DFT results

InHgBi2As2 (space group Pm, monoclinic); optPBE-vdW; volume per atom: 29.5 Å³/atom
Rb2KTeH (space group P4/mmm), +1% uniaxial strain along [100]; r2SCAN; volume per atom: 34.0 Å³/atom